DFT results

pristine (001) facet of m-HfO$_{2}$, O atom (in C5HF6O2; bonded to C, and to Hf of the surface) of reacted hexafluoroacetylacetone (enol) (split into C5HF6O2 (on Hf and O) and H (on O)), coverage 0.95 per nm² by r²SCAN+rVV10 (remark: the surface is metastable, as it has a lower form; other products may be lower) => bond length d(O-C) 1.34 Å, adsorbate–substrate bond distance d(O–Hf) 2.02 Å, height h above the top non-H atom of the adsorbate-free slab 1.1 Å
dried a-SiO$_{2}$ with strained, exposed Si atoms and 1.4 free OH groups per nm², O atom (bonded to C and Si, and to Si of the surface) of intact adsorbed Si(OEt)4, coverage 0.69 per nm² by r²SCAN+rVV10 (remark: one small patch, and a learned potential made the glass; the surface is metastable, as it has a lower form; at best metastable, as a reacted form is lower) => bond length d(O-C) 1.51 Å, bond length d(O-Si) 1.71 Å, adsorbate–substrate bond distance d(O–Si) 1.83 Å, height h above the top non-H atom of the adsorbate-free slab 0.2 Å
amorphous Al2O3 with 7.2 OH per nm², O atom (in a molecule with no bond to the surface; bonded to C; one of 3 alike) of intact adsorbed tricarbonyl(1,3-cyclohexadiene)ruthenium, coverage 0.90 per nm² by r²SCAN+rVV10 (remark: one small patch, and a learned potential made the glass; the surface is metastable, as it has a lower form) => bond length d(O-C) 1.15 Å, height h above the top non-H atom of the adsorbate-free slab 0.2 Å